First-principles data

cubic ordered In0.25Al0.75P (space group P-43m), substitutional Cr impurity at the In site, an ordered alloy
functional: r2SCAN with HSE06 band edges
remark: such peaks were too low in GaN; this method missed its lab check on levels
luminescence peak if a centre of charge -1 captures a hole radiatively: 1.33 eV

α-Al2O3 (space group R-3c), N on O's site next to Zr on Al's site, charge -1, spin 1/2, about C1 symmetry, nucleus: Al with 6 O at 1.81 to 1.99 Å, 3.58 Å from the atom with the most spin
functional: DD-PBE0 on HSE06 geometries
²⁷Al CQ: -4.49 MHz
site spin magnetisation (Voronoi-cell integration): 0.003 electrons

a shorted capacitor of tetragonal (P4mm) BaTiO3 (001) between Pt(001) electrodes, 17 cation planes thick, ending in TiO2, fcc Pt strained to fit the film, abrupt single-domain model, with Al in place of all the outermost cations at its top interface, polarized toward the top interface, planes counted from the interface that the polarization points away from
functional: r2SCAN+rVV10
remark: not checked against measurements
plane-resolved DOS at E = EF in cation plane no. 1: 0.12 per eV per cation
plane-resolved DOS at E = EF in cation plane no. 2: 0.0081 per eV per cation
plane-resolved DOS at E = EF in cation plane no. 3: 0.011 per eV per cation
plane-resolved DOS at E = EF in cation plane no. 4: 0.00024 per eV per cation
plane-resolved DOS at E = EF in cation plane no. 5: 0.0011 per eV per cation
plane-resolved DOS at E = EF in cation plane no. 6: 1.6e-05 per eV per cation

4H-SiC (space group P63mc), Ru on Si's site, on the hexagonal site of Si, net spin 0 μB at charge 0 and 1 μB at charge -1
functional: HISS + one-dimensional multiphonon theory with HSE06 coupling
remark: such values missed their lab check badly, and real capture can be far faster
direct multiphonon electron capture cross-section at 300 K, charge state 0: 2.2e-15 cm²

amorphous InGaZnO4 of low density (5.24 g/cm³), O atom (bonded to 1 In, 1 Ga and 1 Zn; 2.77 Å from the defect) at an O vacancy (charge +2; the missing O was bonded to 1 In and 2 Ga; nearest metals Ga at 2.0 Å, In at 2.6 Å, Zn at 2.8 Å, Ga at 2.8 Å and Ga at 3.2 Å)
functional: LAK on r2SCAN geometries
remark: such values missed their lab check; a learned potential made the glass; includes a lasting rearrangement of the glass
oxygen-17 quadrupolar coupling C_Q: 4.80 MHz

CdTe (cadmium telluride), Cd vacancy, charge -2, atom: Cd with 4 Te at 2.78 to 2.88 Å, 4.5 Å from the defect
functional: PBEsol ΔSCF on r2SCAN geometries
remark: such values missed their lab check, which had only other elements
Cd 3d core-level shift relative to the perfect crystal: -0.56 eV

monoclinic HfO2(-111) hydroxylated to 2.3 bridged and 2.3 terminal OH groups/nm², Si atom (bonded to 2 Cl, and to O of the surface) of intact adsorbed SiCl2, coverage 0.76 per nm²
functional: r2SCAN+rVV10
remark: at best metastable, as a reacted form is lower
minimum Si–Cl bond length: 2.12 Å
longest Si–Cl bond: 2.40 Å
Si–O(surf) bond length: 1.79 Å
z coordinate relative to the highest non-hydrogen atom of the slab without adsorbate: 1.4 Å

gas-phase dissociation MnCp(CO)2(OH2) → Mn(CO)2(OH2) + Cp
functional: PBE0-D3(BJ)//ωB97X-D3(BJ)
remark: not checked against measurements; the double hybrid and the other functionals disagree
energy required to break the bond at T = 0 K: 3.54 eV

amorphous Ga-Zn oxide (Ga:Zn = 1:5), O atom (neighbours Zn at 1.87 Å (which has 4 O), Ga at 1.87 Å (3 O), Zn at 1.91 Å (4 O); 2.42 Å from the defect) at an O vacancy (charge 0; the missing O was bonded to 1 Ga and 3 Zn; nearest metals Ga at 1.5 Å, Zn at 1.6 Å, Zn at 2.7 Å, Zn at 2.8 Å and Zn at 3.1 Å), 1 eV broadening, energy scale calibrated to ZnO's measured peak
functional: r2SCAN with half a core hole
remark: such values missed their lab check; a learned potential made the glass
onset energy of the oxygen K-edge NEXAFS spectrum at the 0.25 Mb level: 531.70 eV
E_centroid (O K-edge XAS, 528–548 eV): 539.11 eV
photon energy of the 1st of 3 absorption maxima at the oxygen K edge: 536.2 eV
absorption peak position E_peak at the O K edge (peak 2 of 3): 538.0 eV
O K-edge XAS peak energy E_peak (3rd of 3): 545.4 eV

ordered Hf0.5Zr0.5O2 (space group Pc), substitutional N impurity at the O site neighboring a substitutional Ta impurity at the Hf site, polar orthorhombic phase, Hf and Zr in alternate (001) planes, charge -2, on the O site with 2 Hf at 2.13 to 2.25 Å and 2 Zr at 2.13 to 2.26 Å
functional: DFT-r2SCAN
mean QTAIM charge q(O) of 2 atoms 2.2 Å from the centre of the defect: -1.33 e
q_Bader(Hf) for one atom 2.6 Å from the defect center: 2.59 e
q_Bader(Zr) for one atom 2.6 Å from the defect center: 2.63 e
mean QTAIM charge q(O) of 3 atoms 2.7 Å from the centre of the defect: -1.31 e
q_Bader(Zr) for one atom 2.8 Å from the defect center: 2.63 e
q_Bader(O) for one atom 3.0 Å from the defect center: -1.31 e

hexagonal Ti5Si3 (pentatitanium trisilicide) (space group P63/mcm), Ar diffusing interstitially, in the fastest direction, along [001]
functional: PBEsol + harmonic transition-state theory on rescaled r2SCAN geometries and vibrations
remark: not checked against measurements; one saddle of the network is mostly a move of host atoms, with an assumed prefactor
log10 diffusivity (m²/s, T = 100 °C): -34.9
log10 diffusivity (m²/s, T = 400 °C): -22.4
log10 diffusivity (m²/s, T = 800 °C): -16.6
Arrhenius activation energy Ea of diffusion at 400 °C: 2.08 eV
log10 D0 (D0 in m²/s, T = 400 °C): -6.8

Mg substituting for Al at the Σ11 (113)[1-10] symmetric tilt grain boundary in L12 Al3Sc, one solute atom per 1.11 nm²
functional: RPBE
remark: not checked against measurements
Rice-Wang strengthening energy per solute atom (positive = strengthening, negative = embrittling), solute in its most stable site on either fracture surface: -0.42 eV

aqueous cleavage of the Si-C bond of SiF3-CH=CH2 (a cluster model of a low-k film, as made or after a plasma) by HF, 3 further explicit waters, etchant at 1 mol/L, associative path
functional: DLPNO-CCSD(T)/CBS//B3LYP-D4 plus ωB97M-V/SMD solvation
remark: this method missed its lab check
relative Gibbs energy of the pre-reactive complex (25 °C, separated reactants as zero): 36.8 kJ mol⁻¹
ΔG(INT) vs. separated reactants (adduct, 25 °C): 20.9 kJ mol⁻¹
TS2 free energy relative to the reactants at infinite separation (Si-C breaking, transfer of 2 H, T = 25 °C): 119.2 kJ mol⁻¹
relative Gibbs energy of the post-reaction complex (25 °C, separated reactants as zero): -78.4 kJ mol⁻¹

bulk InAs (F-43m) in which 1.56% of the indium sites are occupied by calcium (impurity density 2.8×10²⁰ cm⁻³), periodic array of neutral dopants, at the undoped r2SCAN+rVV10 lattice, no spin-orbit coupling
functional: LAK on r2SCAN geometries
remark: the same calculation in HSE06 missed its lab check
computed shift in bandgap energy from the undoped to the doped crystal (host-like band edges): 0.038 eV

zinc cluster (n = 3) on a bare InP(110) substrate, lowest form found, unreacted with the surface
functional: r2SCAN+rVV10
remark: this method missed its lab check; may include a change of the surface itself; the intact adatom is only metastable
binding energy per atom relative to isolated adatoms (positive = bound): 0.07 eV
E_detach (one atom to an isolated adatom): 0.35 eV

amorphous 1:4:1 indium-gallium-zinc oxide, O atom (bonded to 1 In and 2 Ga; 3.00 Å from the defect) at interstitial H (charge -1; as a hydroxyl; nearest metals Ga at 2.4 Å, Ga at 2.5 Å, Ga at 2.6 Å, Ga at 3.0 Å and In at 3.1 Å)
functional: HSE06 on r2SCAN geometries
remark: such values missed their lab check; a learned potential made the glass; metals trap two of the electrons, and in HSE06 such forms are almost never as stable as charge +1
oxygen-17 quadrupolar coupling C_Q: 5.46 MHz

InAs (indium arsenide), substitutional Br impurity at the As site, charge +2, no free-carrier scattering, 1e20 defects/cm³
functional: HSE06 (partly with r2SCAN force constants) + T-matrix and Boltzmann transport
remark: the same calculation in r2SCAN missed its lab check on dopants that give free carriers; the defect's scattering is probably a little low
average inverse relaxation time for phonon-defect scattering at 0.5 THz (force-constant change ΔK only): 0.16 ns⁻¹
average inverse relaxation time for phonon-defect scattering at 1 THz (force-constant change ΔK only): 5.6 ns⁻¹
average inverse relaxation time for phonon-defect scattering at 1.5 THz (force-constant change ΔK only): 43 ns⁻¹
average inverse relaxation time for phonon-defect scattering at 2 THz (force-constant change ΔK only): 42 ns⁻¹

polar orthorhombic (Pca21) ZrO2 with Ga on 9.38% of the cation sites and V on 9.38% of the cation sites, stress-free, one quasi-random Zr26Ga3V3O64 cell, single domain, axis 1 the long one and 3 along the polarization as counted from fluorite
functional: DFT-r2SCAN
remark: not checked against measurements; the polar phase is strongly distorted
elastic stiffness C11: 179 GPa
elastic stiffness C22: 345 GPa
elastic stiffness C33: 350 GPa
elastic stiffness C23: 135 GPa
elastic stiffness C13: 67 GPa
elastic stiffness C12: 90 GPa

hydroxylated hexagonal La2O3(0001) (10.0 OH/nm²), O atom (in CHO2; bonded to C, and to La of the surface; accepting 3 H bonds from O) of reacted HCOOH (split into CHO2 (on La) and H (on O)), coverage 0.83 per nm²
functional: PBEsol ΔSCF on r2SCAN+rVV10 geometries
remark: not checked against measurements; one of several forms of this termination; the surface is metastable, as it has a lower form; other products may be lower; a little less sure, as it converged slowly
O 1s binding energy shift relative to O bonded to C in gas-phase HCOOH: -3.68 eV

tetragonal HfSiO4 (hafnium silicate) (space group I41/amd), substitutional P impurity at the Si site neighboring a substitutional Ti impurity at the Hf site, charge 0, spin 1/2, about C2v symmetry, nucleus: Si with 4 O at 1.63 Å, 3.5 Å from the atom with the most spin, mean of 2 alike
functional: DFT-HSE06
remark: the isotropic part lacks core polarization
isotropic hyperfine constant a(²⁹Si): -4.45 MHz
anisotropic ²⁹Si hyperfine constant b (A∥ = a + 2b): -0.59 MHz

amorphous In-Zn mixed oxide with a molar In-to-Zn ratio of 1:1, O atom (bonded to 1 In and 3 Zn; 3.37 Å from the defect) at an O vacancy with one H 4.1 Å away (charge -1; as H on metal; the missing O was bonded to 2 In and 2 Zn; the metals nearest to the vacant site are Zn at 1.6 Å, In at 1.8 Å, In at 2.5 Å, In at 3.1 Å and Zn at 3.3 Å)
functional: LAK on r2SCAN geometries
remark: such values missed their lab check; a learned potential made the glass; metals trap two of the electrons, and in HSE06 such forms are almost never as stable as charge +1
oxygen-17 quadrupolar coupling C_Q: 3.04 MHz

AlF3 + Ga(CH3)3 → Al(CH3)F2 + Ga(CH3)2F (gas-phase ligand exchange)
functional: ωB97X-D3(BJ)
d(Al-F) for the reacting bond of reactant 1: 1.64 Å
first-reactant Mayer bond order for the Al–F bond that undergoes reaction: 1.15
net charge on the Al atom in reactant 1 by Hirshfeld partitioning: 0.86 e
Ga–C bond length (reacting bond, second reactant): 1.97 Å
Mayer bond order of the second reactant's reacting gallium–carbon bond: 1.03
net atomic charge of Ga in the second reactant from Hirshfeld analysis: 0.52 e

pristine monoclinic ZrO2(-111), F atom (bonded to C, and to Zr of the surface; one of 2 alike) of intact adsorbed octafluorocyclobutane, coverage 0.75 per nm²
functional: HSE06 ΔSCF on r2SCAN+rVV10 geometries
remark: not checked against measurements
F 1s binding energy shift relative to F bonded to C in gas-phase C4F8: -0.57 eV

amorphous In-Ga-Zn oxide (In:Ga:Zn = 2:1:2), O atom (bonded to 2 In, 1 Ga and 1 Zn; 2.98 Å from the defect) at interstitial H (charge -1; as H on metal; nearest metals Zn at 1.7 Å, Zn at 1.8 Å, In at 3.0 Å, Ga at 3.0 Å and In at 3.2 Å)
functional: DFT-r2SCAN
remark: such values missed their lab check; a learned potential made the glass; usually not the lowest form at this charge
oxygen-17 quadrupolar coupling C_Q: 2.71 MHz
EFG tensor asymmetry: 0.89